DFT results

hydroxylated α-Al2O3(0001) slab bearing 15.3 bridging OH per square nanometer of surface, band of the antisymmetric N-C stretch of CH3 bonded to N (mixed with the bend of OH bonded to two Al; rock of CH3 bonded to N; one mode per cell) at the reacting site before the step O-H* + O-SiMe2(NMe2)* → (O)2SiMe2* + HNMe2 (earlier: SiMe2(NMe2)2 binds at O-H and loses NMe2 as HNMe2), in-plane cell area of 1.4 nm²
functional: rev-vdW-DF2
remark: such values missed their lab check in r2SCAN+rVV10
harmonic frequency: 1174 cm⁻¹

the fourth transition state in the aqueous cleavage of the Si-O bond of SiF3-OSiH3 (a cluster model of SiO2) by HF, 4 further explicit waters, etchant at 1 mol/L, associative path; at this point: Si-O breaks
functional: ωB97M-V/SMD//B3LYP-D4
Wiberg bond order between the central Si and the leaving O: 0.03
intrinsic atomic orbital partial charge on the central silicon atom: 2.07 e
intrinsic atomic orbital (IAO) charge of the departing oxygen: -0.92 e

reactant complex of the gas-phase ligand exchange Sc(Me-amd)Cp2 + BH3 → ScHCp2 + BH2N(C(CH3)(NCH3))(CH3), singlet; Me-amd: N,N'-dimethylacetamidinate
functional: ωB97X-D3(BJ)
B-N bond distance (bond that forms during the reaction): 1.66 Å
MBO(B–N) for the bond formed during the reaction: 0.64

H/AlN(0001), with the reaction site excluded from the H coverage, reaction AlCl3(g) + NH2* → NH(AlCl2)* + HCl(g) (exchange with a surface group; the two bonds swap partners) at a surface Al atom, H coverage of 3/4 monolayer, adjacent Al-H group, surface supercell of 1.00 nm²
functional: HSE06-D3(BJ)//r2SCAN+rVV10
remark: not checked against measurements; the surface rearranged as it relaxed
reaction energy from separated reactants to separated products: -0.80 eV

O2 on the clean diamond(100)-(2×1) surface with symmetric dimers, not dissociated, surface concentration 0.99E14 cm-2
functional: r2SCAN+rVV10
remark: at best metastable, as a reacted form is lower in r2SCAN+rVV10
total Bader charge summed over the adsorbate atoms, net of nuclear charge: -1.01 e
vacuum-level change caused by the adsorbate: 0.36 eV
unsigned net spin moment of the adsorbate by Hirshfeld population analysis: 0.00 μ_B

beta-gallium oxide, Al dopant on a Ga site next to a Ca dopant on a Ga site, charge 0, spin 1/2, on the Ga site with 6 O at a mean 2.00 Å and the Ga site with 6 O at a mean 2.00 Å, about C1 symmetry, nucleus: O with 2 Ga at 1.87 to 1.88 Å and 1 Al at 1.90 Å, 2.6 Å from the atom with the most spin
functional: r2SCAN on HSE06 geometries
remark: in a test radical the isotropic part was over 25% off the all-electron value
Fermi contact hyperfine coupling a_iso of ¹⁷O: -19.2 MHz
axial component of the ¹⁷O hyperfine tensor, (A∥ − A_iso)/2: -17.2 MHz

HfO2(-111) (monoclinic, hydroxylated, 2.3 terminal OH nm⁻² + 2.3 bridging OH nm⁻²), surface Hf atom (bonded to 6 O, and to O of the adsorbate; 1.9 Å below the adsorbate-free surface's top heavy atom; one of 2 alike) beside the adsorbed product of the step Fe(CO)5 → Fe(CO)4* + CO, θ = 0.76 nm⁻²
functional: r2SCAN on r2SCAN+rVV10 geometries
remark: the product may have lower forms
ground-state Bader charge of Hf: 2.65 e
range (max − min) of Hf 4f7/2 shifts over like atoms in the initial-state approximation: 0.10 eV

conversion of Si(OH)3(OS(O)2(OH)) and H2O2 into H2SO4 and Si(OH)3(OOH) in water, un-ionized molecules at 1 M in pure water, without explicit solvation
functional: r2SCAN-D4/SMD//B3LYP-D4
remark: checked against only a few measurements
reaction Gibbs energy Δ_rG at 25 °C: 6.7 kJ/mol

HCOOH* → HCOO* + H* on Ru(0001) with 3.1 Me-amd per nm², 1.59 nm² cell, Me-amd: N,N'-dimethylacetamidinate
functional: RPBE//rev-vdW-DF2
remark: any barrier to entering the layer is left out
transition-state level on the energy profile, with the gas-phase reactant as zero: 1.08 eV

TS1 in water for H3PO4, accompanied by H3O⁺, cleaving the Si-N bond of Si(OH)F2-NHSiH3 (cluster model for silicon nitride), 3 further explicit waters, etchant at 1 mol/L, its parts already together, associative path; at this point: Si-O forms
functional: ωB97M-V/SMD//B3LYP-D4
Wiberg bond order between the central Si and the leaving N: 0.84
intrinsic atomic orbital partial charge on the central silicon atom: 1.97 e
intrinsic atomic orbital (IAO) charge of the departing nitrogen: -1.20 e
Si-O WBO (bond being formed): 0.18

bond-breaking step CH3OH* → CH3O* + hydrogen adatom on rhodium (211) with a preadsorbed CH2CHCH2 density of 2.8 nm⁻², in-plane cell area 1.07 nm²
functional: harmonic transition-state theory on r2SCAN+rVV10//rev-vdW-DF2
remark: the same calculation in rev-vdW-DF2 missed its lab check on clean surfaces' barriers; the slab's lower magnetic state isn't used
log₁₀ of the forward rate constant k_f (s⁻¹) at 200 °C: 6.7
log₁₀ of the forward rate constant k_f (s⁻¹) at 300 °C: 7.8
log₁₀ of the forward rate constant k_f (s⁻¹) at 400 °C: 8.5
log10 of the reverse reaction rate per site in s⁻¹ at unit coverages and 300 °C: 4.1

O vacancy near the interface of the (001) face of monoclinic ZrO2 on amorphous SiO2, z = 0.6 Å into a-SiO2 (z = 0 at interface 2), bonding neighbors: 1 Si, 1 Zr
functional: HISS
remark: one site in one model; not converged with the cell's size; the same calculation in HSE06 missed its lab check
U_eff (q = +1): -0.89 eV

fluorinated (101) surface of anatase TiO2 carrying 5.2 terminal (singly bonded) and 5.2 bridging F per nm², surface Ti atom (bonded to 4 O and F, and to I of the adsorbate; 1.7 Å below the adsorbate-free surface's top heavy atom) beside reacted SiH2I2 (split into FH2ISi (with F from the slab, with no bond to the surface) and I (on Ti)), θ = 0.86 nm⁻²
functional: r2SCAN ΔSCF on r2SCAN+rVV10 geometries
remark: its lab check passed, but had no case like this; other products may be lower; less sure for a transition metal in a compound
Ti 2p3/2 initial-state shift vs. the substrate line: -0.25 eV

SiH4* → SiH3* + H* over Si-terminated NbSi2(10-12) in the presence of 7.8 CH3 per nm², in-plane cell area 1.53 nm²
functional: harmonic transition-state theory on r2SCAN+rVV10//rev-vdW-DF2
remark: the same calculation in rev-vdW-DF2 missed its lab check on clean surfaces' barriers; the surface itself rearranges; the layer rearranges into a higher form than its reference, and a lower one may exist; may include a further rebuilding of the surface
log₁₀ of the forward rate constant k_f (s⁻¹) at 200 °C: 12.9
log₁₀ of the forward rate constant k_f (s⁻¹) at 300 °C: 13.0
log₁₀ of the forward rate constant k_f (s⁻¹) at 400 °C: 13.0
log10 of the reverse reaction rate per site in s⁻¹ at unit coverages and 300 °C: 7.4

Si (space group Fd-3m), O on Si's site at the extrinsic stacking fault on (111), charge 0
functional: PBEsol on rescaled r2SCAN geometries (VASP)
remark: not checked against measurements
E_seg at the site nearest the fault plane, negative for binding: 0.010 eV
ΔE_seg (most favorable site near the fault, negative = segregation favored): -0.023 eV

ordinary-density a-SiO2 constructed with a bond-switching algorithm, reaction Si-O + H2 → Si-H + H-O of one molecule with one Si-O bond, one bond chosen as representative, 1.61 Å long, coordination 4 O at the attacked Si and 2 Si at the leaving O, angle at that O 146°
functional: r2SCAN+rVV10
remark: not checked against measurements; the glass is a bond-switching model
encounter complex energy relative to the infinitely separated molecule and glass: 0.08 eV